Formula & Symmetry & System & Theory & Remark & Result \\
\hline
CuAg2C3N3Se2S & Cm & - & GGA-PBEsol & - & mean electronic relative permittivity 4.284; long-wavelength refractive index (mean over directions) 2.070 \\
CaAg3Zn2 & Cmmm & - & HSE & - & lowest optical phonon at the zone centre (negative if imaginary) 58.86 cm⁻¹ \\
Sr4CaS5 & I4/mmm & - & GGA-PBEsol & - & hole mass (harmonic mean over directions) 0.500 m_e; shear modulus (Hill average) 35.59 GPa; Young's modulus (Hill average) 87.68 GPa; elastic constant C11 99.13 GPa; elastic constant C12 44.94 GPa \\
GaAlAs2 & Pmm2 & - & r²SCAN & - & transverse speed of sound in a polycrystal 3.206 km/s; elastic Debye temperature 373.4 K \\
TaMoN2 & P321 & - & SG4 & - & formation energy -0.8 eV per atom \\
La4N2S3 & C2/c & - & N12-SX & - & computed band gap 2.6 eV \\
Li2Ca2SbBi & P-6m2 & - & SevenNet-l3i5 (machine-learned potential) & - & shear modulus (Hill average) 17.81 GPa; Young's modulus (Hill average) 45.51 GPa; elastic constant C11 72.77 GPa; elastic constant C12 28.19 GPa; elastic constant C13 25.03 GPa; elastic constant C33 33.06 GPa \\
Zn3Se2Te & C222 & - & Stillinger-Weber (force field) & without LO-TO splitting & highest zone-center phonon frequency 321 cm⁻¹ \\
Ca2IrGaN & P4/mmm & - & DFT-LDA & - & volume 18 Å³ per atom \\
LaNiSn & P4/nmm & - & WC & - & density of states within about 0.2 eV of the Fermi level 0.649 states/eV per atom \\
LuHfTaO6 & P42nm & - & MACE-MPA-0+D3(BJ) (machine-learned potential) & - & shear modulus (Hill average) 90.07 GPa; Young's modulus (Hill average) 235.8 GPa; elastic constant C11 259.8 GPa; elastic constant C12 190.4 GPa; elastic constant C13 137.3 GPa; elastic constant C33 418.4 GPa \\
Sc2SnN & Immm & - & GGA-PBEsol & - & density of states within about 0.2 eV of the Fermi level 1.260 states/eV per atom; mean Fermi velocity 2.323 10⁵ m/s \\
TiRhCuSi2 & I-4m2 & - & GGA-PBEsol & - & density of states within about 0.2 eV of the Fermi level 0.432 states/eV per atom; shear modulus (Hill average) 41.11 GPa; Young's modulus (Hill average) 114.5 GPa; elastic constant C11 191.2 GPa; elastic constant C12 185.4 GPa; elastic constant C13 135.1 GPa \\
LaPt2Al2 & P4/mmm & - & HSE & - & computed band gap 0.0 eV \\
AuPt2Zn & I-4m2 & -3% biaxial strain in the (001) plane & r2SCAN+D3(BJ) & - & volume 15 Å³ per atom \\
Hf2InGa & Amm2 & - & r2SCAN+SOC & doubtful: it includes the strain energy of another functional's geometry & formation energy -0.3 eV per atom \\
NbAl & Cmcm & - & r2SCAN+SOC & - & volume 17 Å³ per atom \\
CaRh2GaSi & I4mm & - & r²SCAN & - & volume 17 Å³ per atom \\
Al2Ga2GeAs2Se & C2 & - & AK13 & doubtful & mean electron effective mass 0.27 electron masses \\
HfNbRuZn & I4/mmm & +1.12% shear strain between [001] and [110] & MACE-MPA-0 (machine-learned potential) & doubtful: it relaxed to a cell whose proportions differ from the given one's by over 8% & energy relative to the unstrained cell 0.269 meV/atom; shear stress 0.481 GPa \\
Sc3As2S & Immm & at 20 GPa & HISS & - & computed band gap 0.0 eV \\
Rb2KTlI4 & P2/m & - & r²SCAN & - & lowest optical phonon at the zone centre (negative if imaginary) 23.41 cm⁻¹ \\
Ag2Ni2AsP & P4mm & - & AM05 & - & density of states within about 0.2 eV of the Fermi level 0.704 states/eV per atom \\
Au2AgZn & P4/mmm & - & DFT-LDA & without LO-TO splitting & highest zone-center phonon frequency 187 cm⁻¹ \\